DFT results

formula; symmetry; system; functional; remark; result
ZrW2O8; P2_13, cubic; -; r²SCANh; -; net moment 0.00 μB/atom
Zr4NiZn; I422, tetragonal; -; phonons alone in PBEsol, at 300 K; -; mean free path of electrons at 300 K 1.2 nm
Rb2PbO3; Cmc2_1, orthorhombic; (110) surface; r²SCAN; -; surface energy 0.36 J/m2
ZnInAsTe; R3m, rhombohedral; -; rev-vdW-DF2; -; energy of formation -0.31 eV/atom
Tb2H4Se; R-3m; -; PBEsol, with HSE06's band energies; -; "size of the Seebeck coefficient with 10¹⁸ electrons per cm³, by that model 490 μV/K; electrons' density-of-states mass on HSE06's bands 1.85 mₑ"
Fe5Al2B; I4/mcm, tetragonal; (321) surface; r²SCAN; -; surface energy 1.87 J/m2
MgZnO2; Pna2_1, orthorhombic; -; r²SCAN with independent particles and HSE06's gap, where absorption reaches 1 per μm; -; photon energy at which absorption reaches 1 per μm 3.89 eV
BiTeO4; Cc, monoclinic; -; r²SCAN+rVV10; without LO-TO splitting; top optical phonon 752 cm-1